Pca2₁ HfO₂ with La on 6.25% and Ta on 6.25% of the cation sites (clamped to the polar phase's (001) plane at -2% biaxial strain, in its own lowest orientation, one quasi-random Hf28La2Ta2O64 cell) was studied in r2SCAN+rVV10 (remark: not checked against measurements), where its smallest pseudocubic lattice constant equals 4.957 Å, its intermediate edge length of the pseudocubic cell equals 5.150 Å and its longest cell edge in the pseudocubic setting equals 5.277 Å. Interstitial Mo (Moᵢ) in Mo₃Si in #223 was studied in r2SCAN (remark: not checked against measurements; its lowest form is Mo on Si's site plus Si interstitial), where its ΔVm equals 0.0 Å^3 and its Vineyard attempt frequency equals 1.9 THz. Hf on Ga's site next to interstitial O in beta-Ga2O3 in C2/m (charge 0, spin 1/2, on the Ga site with 6 O at a mean 2.00 Å, about C1 symmetry, nucleus: O with 1 Ga at 2.00 Å, 2 O at 2.05 to 2.20 Å and 1 Hf at 2.08 Å, part of the defect and with the most spin) was studied in DD-PBE0 on HSE06 geometries (remark: this charge is never the stable one), where its a_iso(¹⁷O) equals -36.7 MHz, its axial component of the ¹⁷O hyperfine tensor, (A∥ − A_iso)/2 equals -109 MHz, its ¹⁷O CQ equals -8.99 MHz and its N↑ − N↓ in the atom's Voronoi cell equals 0.640 electrons. the reaction Co(tmeda)Cl2* → Co(CH3N(CH3)CH2CHN(CH3)CH3)Cl2* + H* on Co(0001) (tmeda: tetramethylethylenediamine) was studied in harmonic transition-state theory on optB88-vdW//rev-vdW-DF2 (remark: the same calculation in rev-vdW-DF2 missed its lab check on barriers; a bond is so stretched that an adsorbate may be little more than its pieces; the barrier may be far too high, as the path may not begin at the reactant's lowest pose; it probably has a faster way to split; further bonds break past the saddle), where its log10 k_fwd (s⁻¹) at 200 °C equals -15.4, its log10 k_fwd (s⁻¹) at 300 °C equals -10.6 and its log10 k_fwd (s⁻¹) at 400 °C equals -7.3. Within PBEsol on HSE06 geometries, substitutional Fe on the Y site (FeY) in cubic Y₂O₃ in #206 (charge +1, spin 2, on the Y site with 6 O at a mean 2.28 Å, about Ci symmetry, nucleus: Y with 6 O at 2.23 to 2.43 Å, 3.47 Å from the atom with the most spin, mean of 2 alike) is found to have a N↑ − N↓ in the atom's Voronoi cell of 0.004 electrons. Within r2SCAN, an In atom (with a share of the trapped electrons; neighbours O at 2.13, 2.29, 2.34, 2.56 and 2.57 Å; nearest metal Zn at 2.61 Å; 2.85 Å from the defect) at interstitial H (charge -1; as a hydroxyl; nearest metals Zn at 2.5 Å, Zn at 2.6 Å, Zn at 2.6 Å, Ga at 2.7 Å and In at 2.7 Å) in amorphous oxide with a metal composition of In:Ga:Zn = 2:1:3 (remark: not checked against measurements; a learned potential made the glass; it may ionize in a larger cell; metals trap two of the electrons, and in HSE06 such forms are almost never as stable as charge +1; without the cell's charged background, about 0.2 eV higher per unit of positive charge; with the core hole its sign may differ) is found to have an initial-state chemical shift of the In 1s binding energy from its mean in the defect-free film of 0.17 eV and an initial-state ΔBE(In 1s) vs. the same atom without the defect of 0.09 eV. An O atom (neighbours Ga at 1.87 Å (which has 4 O), Ga at 1.91 Å (4 O), Zn at 1.94 Å (4 O); 2.72 Å from the defect) at an O vacancy holding one H (charge 0; as H on metal; the missing O was bonded to 2 Ga and 1 Zn; nearest metals Ga at 1.6 Å, Zn at 1.8 Å, Ga at 3.0 Å, Zn at 3.3 Å and Ga at 3.4 Å) in amorphous GaZnO_x (Ga/Zn = 2/1) was studied in LAK on r2SCAN geometries (remark: not checked against measurements; a learned potential made the glass; this form is never the stable one in HSE06), where its isotropic hyperfine interaction constant of the ¹⁷O nucleus equals -117 MHz, its smallest-magnitude ¹⁷O A-tensor principal component equals -103 MHz, its ¹⁷O hyperfine principal value (intermediate in magnitude) equals -103 MHz and its principal ¹⁷O hyperfine coupling constant of largest magnitude equals -145 MHz. the reaction Si2H6* → 2 SiH3* on Co/Si-terminated CoSi(100) precovered with 1.9 (Cp) per nm² (1.56 nm² cell) was studied in optB88-vdW//rev-vdW-DF2 (remark: the same calculation in rev-vdW-DF2 missed its lab check on clean surfaces' barriers), where its activation energy of the reverse reaction from the separately adsorbed products equals 0.80 eV and its energy of the activated complex relative to the reactant in the gas phase equals -1.59 eV. TaN in P-62m (ε-phase structure, in tension along [0001], other stresses relaxed) was studied in r2SCAN (remark: past the first instability in r2SCAN), where its d_min(Ta–N) at peak stress (neighbor pairs of the unstrained lattice) equals 1.95 Å and its maximum Ta–N bond length at peak stress (bonds as defined in the unstrained crystal) equals 2.47 Å. a Ge vacancy near the interface of pseudomorphic Si on Si0.75Ge0.25(001) (2.1 Å into the Si0.75Ge0.25 from interface 1, at a site bonded to 4 Si) was studied in r2SCAN (remark: one site in one model; one charge is only metastable; the same calculation in HSE06 missed its lab check), where its ε(+2/+1) − E_VBM, Si₀.₇₅Ge₀.₂₅ equals -0.24 eV. A Ti atom (in Cl2HOTi; bonded to O and 2 Cl, and to 2 O of the surface) of the adsorbed product of the step O-TiCl3* + H2O → O-TiCl2(OH)* + HCl (earlier: TiCl4 binds at O-H and loses Cl as HCl) on OH-terminated amorphous InGaZnO₄ (6.9 OH nm⁻²) (coverage 0.86 per nm²) was studied in PBEsol ΔSCF on r2SCAN+rVV10 geometries (remark: not checked against measurements; one small patch, and a learned potential made the glass; the surface is metastable, as it has a lower form; the product may have lower forms; less sure, as electrons probably drifted into a level that the hole pulls down; less sure for a transition metal in a compound), where its ΔBE(Ti 2p3/2) vs. gas-phase TiCl₄ (reference Ti bonded to 4 Cl) equals -2.29 eV. Within LAK on r2SCAN geometries, an In atom (bonded to 6 O; 3.86 Å from the defect) at an O vacancy holding one H (charge -1; as H on metal; the missing O was bonded to 4 In; nearest metals In at 1.9 Å, In at 1.9 Å, In at 2.2 Å, In at 2.7 Å and In at 3.9 Å) in amorphous oxide with a metal composition of In:Ga:Zn = 4:1:1 (remark: such values missed their lab check, which had only other elements; a learned potential made the glass; it may ionize in a larger cell; metals trap two of the electrons, and in HSE06 such forms are almost never as stable as charge +1) is found to have a ¹¹⁵In NQCC (C_Q) of -190 MHz. Within r2SCAN+rVV10, the reaction Hf-O + H2S → Hf-SH + H-O of one molecule with one Hf-O bond in non-crystalline HfSiO₄ (at one 2.09 Å bond picked for a low transition state, with the attacked Hf bonded to 6 O, and the leaving O to 3 Hf at angles of 97° and 151° to the bond) (remark: a learned potential made the glass; other bonds change too; the attacked bond doesn't fully break) is found to have a ZPE correction to the barrier measured from the separated reactants (free gas and empty glass) of 0.01 eV and a zero-point energy correction to the reaction energy (relative to the free gas and the empty glass) of 0.14 eV. Within r2SCAN+rVV10, a freestanding (001)-oriented ZrO₂ thin film 2 cation layers thick, cut from the ferroelectric orthorhombic Pca2_1 phase (polar axis c, with 2 H2O taken up on each face per 27 Å² cell) (remark: not checked against measurements; includes the effect of the field from its faces' net charge; it may have no barrier to the lower form; only metastable) is found to have a surface excess energy per unit area relative to the parent crystal and gaseous H₂O at 0 K, averaged over both sides of -0.092 J m⁻², a relative energy (references: bulk monoclinic P21/c and free H₂O, 0 K) of -42.1 meV per cation and a relative energy (vs. this slab's lowest-energy structure found) of 91 meV per cation. CH₃C(O)₂CHC(CH₂)O* dissociation to CH₃C(O)₂CHC(CH)O* + H* at the (100) surface of iridium was studied in harmonic transition-state theory on RPBE//rev-vdW-DF2, where its log10 k_fwd (s⁻¹) at 200 °C equals 7.6, its log10 k_fwd (s⁻¹) at 300 °C equals 8.6, its log10 k_fwd (s⁻¹) at 400 °C equals 9.3 and its log₁₀(k_−1/s⁻¹), reverse step, per site with θ = 1 for each reacting adsorbate, T = 300 °C equals 7.0. thermal ALD, film: CoAl, starting surface: CoAl(110), mixed Al/Co termination, pulse sequence: CoCl₂, AlH(CH₃)₂ (doses: 10 Pa for 2 s then 100 Pa for 10 s, with 5 s purges) was studied in a mean-field microkinetic model on RPBE//rev-vdW-DF2 (worse than guessing on published processes) (remark: this model missed its lab check; growth may be false or begin too cold, as the functionals may put it too far downhill; growth from the precursor alone may be false; some by-products' volatility is assumed; no growth of CoAl, with solid C favoured), where its net Co atom uptake per ALD cycle at 300 °C equals 0.0069 atoms/nm². Within r2SCAN+rVV10, an isolated slab with 6 metal-atom layers built from bulk P21/c Hf₀.₅Zr₀.₅O₂ in the (001) orientation (Hf and Zr in alternate planes, 2×1 cell, bare, doped with 2 N for O and 1 O vacancy per 53 Å² cell, dopants in the second cation layer at the face with the lower vacuum level before doping) (remark: not checked against measurements) is found to have an average cation coordination of N of 4, a mean N–ligand bond length of 2.160 Å, an average net Bader charge per N atom of -1.69 e, a minimum distance between N and the oxygen vacancy of 4.01 Å, a nearest-neighbor N–N distance of 5.54 Å and a shortest distance from O vacancy to N of 2.24 Å. Substitutional B on the C site neighboring substitutional vanadium on the Si site in 4H-SiC in #186 (in its lowest form at each charge) was studied in DD-r2SCAN (remark: the pair may not be bound; not checked against measurements), where its (2-/-) CTL above the VBM equals 2.99 eV, its pressure coefficient of ε(-1/-2) − EV equals 17 meV/GPa and its d[EC − ε(-1/-2)]/dP equals -14 meV/GPa. loss of one H from adsorbed SiHOC(CH₃)(CHC(CH₃)(O)) to adsorbed SiOC(CH₃)(CHC(CH₃)(O)) plus adsorbed H on Sc/Si-terminated ScSi(010) in the c < a < b setting was studied in RPBE//rev-vdW-DF2 (remark: the barrier may be too low, as DFT didn't follow the whole path), where its Ea from the adsorbed reactant equals 0.81 eV. In on Ge's site next to interstitial F in diamond-cubic Ge in Fd-3m (at the measured lattice, charge 0, C1 but nearly Cs symmetry, local vibrational mode: the 2nd highest of 2) was studied in PBEsol (remark: the cell may be too small), where its harmonic frequency calculated in the 64-atom host supercell with one k-point equals 300 cm-1. Within a mean-field microkinetic model on RPBE//rev-vdW-DF2 (worse than guessing on published processes), thermal ALD of CuAl on Al/Cu-terminated η2-CuAl(001) (axes b < c < a) from [CuCl]3, then AlCl3, then H2 (doses: 10 Pa for 2 s then 100 Pa for 10 s then 100 Pa for 10 s, with 5 s purges) (remark: this model missed its lab check; growth may be false or begin too cold, as the functionals may put it too far downhill; growth from the precursor alone may be false; saturation is unsure, as dense layers rebuild the surface; no growth of CuAl) is found to have a net Al atom uptake per ALD cycle at 100 °C of 0.00 atoms/nm², a net Cu atom uptake per ALD cycle at 100 °C of 0.00 atoms/nm², a net Al atom uptake per ALD cycle at 200 °C of 0.00 atoms/nm², a net Cu atom uptake per ALD cycle at 200 °C of 0.015 atoms/nm², a net Al atom uptake per ALD cycle at 300 °C of 0.00 atoms/nm² and a net Cu atom uptake per ALD cycle at 300 °C of 0.055 atoms/nm². Al(CH3CH(CH2)CH3)I2 adsorbed on Al/Cu-terminated θ-CuAl2(101) was studied in detailed balance with unit sticking on r2SCAN+rVV10//rev-vdW-DF2 (remark: the same calculation in rev-vdW-DF2 missed its lab check on binding energies; some starts fell apart, so it may be short-lived), where its log10 of the thermal desorption rate constant k_des in s⁻¹ at 200 °C equals -4.6, its log10 of the thermal desorption rate constant k_des in s⁻¹ at 300 °C equals -0.7 and its log10 of the thermal desorption rate constant k_des in s⁻¹ at 400 °C equals 2.0. An O atom (bonded to 3 In; 2.56 Å from the defect) at an O vacancy holding two H (charge 0; as two H on metals; the missing O was bonded to 4 In; nearest metals In at 2.1 Å, In at 2.2 Å, In at 2.4 Å, In at 2.9 Å and In at 3.9 Å) in amorphous In₂O₃ (a-In₂O₃) was studied in r2SCAN (remark: not checked against measurements; a learned potential made the glass; with the core hole its sign may differ), where its initial-state chemical shift of the O 1s binding energy from its mean in the defect-free film equals -0.15 eV and its initial-state ΔBE(O 1s) vs. the same atom without the defect equals -0.14 eV. Within HISS, silicon interstitial close to the SiO₂/Si₃N₄ interface (2.3 Å into the amorphous Si3N4 from interface 1, bonded to 2 N at charge +2, bonded to 1 N + 3 Si at charge -2) (remark: one site in one model; includes a wider rearrangement of the stack; the same calculation in HSE06 missed its lab check) is found to have an ε(0/-1) − E_VBM, a-Si₃N₄ of 3.45 eV.